First-principles data

The reaction Ru(dmbd)(CO)3 → Ru(dmbd)(CO)2* + CO* (Ru(dmbd)(CO)3 = tricarbonyl(2,3-dimethylbutadiene)ruthenium) at a full inhibitor layer of bis(dimethylamino)dimethylsilane (bound by SiMe2(NMe2)2 → SiC6H17N2* + ½ H2; 1.9 per nm²), less one molecule per cell, on bare Ru(0001) (1.57 nm² cell, gas at 10 Pa) was studied in transition-state theory on optB88-vdW//r²SCAN+rVV10 (remark: not checked against measurements; the product can fall back, so it assumes a further step that takes 1 s; with estimated vibrations), where its log10(r_net / s⁻¹) per site at 150 °C, competing reactions neglected equals 1.3, its log10(r_net / s⁻¹) per site at 250 °C, competing reactions neglected equals 1.0 and its log10(r_net / s⁻¹) per site at 350 °C, competing reactions neglected equals 0.9.
The reaction O-H* + HfCp2Cl2 → O-Hf(C5H5)Cl2* + CpH (HfCp2Cl2 = dichlorobis(cyclopentadienyl)hafnium) at a full inhibitor layer of bis(dimethylamino)dimethylsilane (bound by SiMe2(NMe2)2 + H* → SiC4H12N* + C2H7N; 2.1 per nm²) on OH-terminated amorphous SiO2 (4.1 OH nm⁻²) (1.45 nm² surface unit cell, gas-phase pressure of 10 Pa) was studied in transition-state theory on r²SCAN+rVV10 (remark: not checked against measurements; one patch of a glass that a learned potential made; the slab has a lower form; with estimated vibrations), where its log10(r_net / s⁻¹) per site at 150 °C, competing reactions neglected equals -20.5, its log10(r_net / s⁻¹) per site at 250 °C, competing reactions neglected equals -17.2 and its log10(r_net / s⁻¹) per site at 350 °C, competing reactions neglected equals -15.0.
The reaction O-H* + MoCl5 → O-MoCl4* + HCl at a full inhibitor layer of acetylacetone (enol) (bound by Hacac + OH* → C5H7O2* + H2O; 3.6 per nm²), less one molecule per cell, on OH-terminated amorphous Al2O3 (7.2 OH nm⁻²) (1.11 nm² surface unit cell, gas-phase pressure of 10 Pa) was studied in transition-state theory on r²SCAN+rVV10 (remark: not checked against measurements; a product has no bond to the surface, and might desorb; a surface atom is drawn up, over an unknown barrier; from a constrained structure, not a true saddle; one patch of a glass that a learned potential made; the slab has a lower form; the top may be a constrained point on the way into the layer; with estimated vibrations), where its log10(r_net / s⁻¹) per site at 250 °C, competing reactions neglected equals -0.2, its log10(r_net / s⁻¹) per site at 400 °C, competing reactions neglected equals -0.7 and its log10(r_net / s⁻¹) per site at 550 °C, competing reactions neglected equals -1.0.
Within transition-state theory on rev-vdW-DF2//r²SCAN+rVV10, the reaction O-[C4H12NSi]* + MoO2Cl2 → O-MoOCl2(O[C4H12NSi])* at a full inhibitor layer of bis(dimethylamino)dimethylsilane (bound by SiMe2(NMe2)2 + H* → SiC4H12N* + C2H7N; 2.0 per nm²) on β-Si3N4(0001) with 6.0 OH/nm² and 6.0 NH/nm² (1.50 nm² surface unit cell, gas-phase pressure of 10 Pa) (remark: not checked against measurements; from a constrained structure, not a true saddle; the slab has a lower form; with estimated vibrations) is found to have a log10(r_net / s⁻¹) per site at 250 °C, competing reactions neglected of -19.6, a log10(r_net / s⁻¹) per site at 400 °C, competing reactions neglected of -15.6 and a log10(r_net / s⁻¹) per site at 550 °C, competing reactions neglected of -13.0.
The reaction HfCp(OMe)3 → Hf(C5H5)(OMe)2* + OMe* (HfCp(OMe)3 = (cyclopentadienyl)trimethoxohafnium) at a full inhibitor layer of acetic acid (bound by AcOH → C2H3O2* + ½ H2; 7.4 per nm²) on clean (110) surface of tungsten (1.48 nm² surface unit cell, gas-phase pressure of 10 Pa) was studied in transition-state theory on r²SCAN+rVV10 (remark: not checked against measurements; from a constrained structure, not a true saddle; the final products' energy is unknown; with estimated vibrations), where its log10(r_net / s⁻¹) per site at 150 °C, competing reactions neglected equals -85.0, its log10(r_net / s⁻¹) per site at 250 °C, competing reactions neglected equals -70.0 and its log10(r_net / s⁻¹) per site at 350 °C, competing reactions neglected equals -59.7.
Within transition-state theory on r²SCAN+rVV10, the reaction MoCl5 → MoCl5* (between the inhibitors) at a full inhibitor layer of aniline (bound by aniline → C6H6N* + ½ H2; 4.5 per nm²) on pristine (100) surface of TiN (1.78 nm² surface unit cell, gas-phase pressure of 10 Pa) (remark: not checked against measurements; from a constrained structure, not a true saddle; its electronic state is in doubt; the adsorbed precursor is ionized, so this holds only at about one per cell; the product can fall back, so it assumes a further step that takes 1 s; the top may be a constrained point on the way into the layer; with estimated vibrations) is found to have a log10(r_net / s⁻¹) per site at 250 °C, competing reactions neglected of -2.2, a log10(r_net / s⁻¹) per site at 400 °C, competing reactions neglected of -2.1 and a log10(r_net / s⁻¹) per site at 550 °C, competing reactions neglected of -4.2.
The reaction [C6H5N]H* + HfCp(NMe2)3 → [C6H5N]Hf(C5H5)(NMe2)2* + HNMe2 (HfCp(NMe2)3 = (cyclopentadienyl)tris(dimethylamido)hafnium) at a full inhibitor layer of aniline (bound by aniline + OH* → C6H6N* + H2O; 4.2 per nm²), less one molecule per cell, on amorphous HfO2 with 6.7 OH per nm² (1.19 nm² cell, gas at 10 Pa) was studied in transition-state theory on rev-vdW-DF2//r²SCAN+rVV10 (remark: not checked against measurements; an unconfirmed saddle; one patch of a glass that a learned potential made; the separated products may be too high; with estimated vibrations), where its log10(r_net / s⁻¹) per site at 150 °C, competing reactions neglected equals -21.4, its log10(r_net / s⁻¹) per site at 250 °C, competing reactions neglected equals -18.7 and its log10(r_net / s⁻¹) per site at 350 °C, competing reactions neglected equals -16.9.
The reaction Ru(EtCp)2 → Ru(EtCp)* + EtCp* (Ru(EtCp)2 = bis(ethylcyclopentadienyl)ruthenium) at a full inhibitor layer of butanethiol (bound by BuSH → C4H9S* + ½ H2; 5.9 per nm²), less one molecule per cell, on clean (110) surface of molybdenum (1.54 nm² surface unit cell, gas-phase pressure of 10 Pa) was studied in transition-state theory on rev-vdW-DF2//r²SCAN+rVV10 (remark: not checked against measurements; a product has no bond to the surface, and might desorb; from a constrained structure, not a true saddle; the inhibitors move aside, over an unknown barrier; the top may be a constrained point on the way into the layer; with estimated vibrations), where its log10(r_net / s⁻¹) per site at 150 °C, competing reactions neglected equals -33.1, its log10(r_net / s⁻¹) per site at 250 °C, competing reactions neglected equals -27.1 and its log10(r_net / s⁻¹) per site at 350 °C, competing reactions neglected equals -22.9.